First-principles data

bixbyite indium sesquioxide (space group #206), V_In defect, charge +1, spin 1, on the In site with 6 O at a mean 2.19 Å, about C1 symmetry, nucleus: In with 6 O at 2.13 to 2.20 Å, 2.17 Å from the atom with the most spin | DD-PBE0 on HSE06 geometries (remark: a lower, rearranged state exists; the state is in doubt; the isotropic part lacks core polarization) | Fermi contact hyperfine parameter a of ¹¹⁵In -59.5 MHz | axial component of the ¹¹⁵In hyperfine tensor, (A∥ − a_iso)/2 0.47 MHz
indium gallium zinc oxide (space group #10), V_In-N_O, Ga and Zn ordered in rows, charge 0, spin 1, on the In site with 6 O at a mean 2.19 Å and the O site with 1 Ga and 3 In at a mean 2.15 Å, about C1 symmetry, nucleus: In with 5 O at 2.10 to 2.24 Å and 1 N at 2.36 Å, 2.36 Å from the atom with the most spin | r2SCAN on HSE06 geometries (remark: the isotropic part lacks core polarization) | Fermi contact hyperfine parameter a of ¹¹⁵In 173 MHz | axial component of the ¹¹⁵In hyperfine tensor, (A∥ − a_iso)/2 13.2 MHz